Calculated properties

At the GGA-PBEsol level, NiAu3In [I4mm] (biaxial ε∥ = -1%, (100) plane) shows an atomic volume of 16.5 Å3/atom.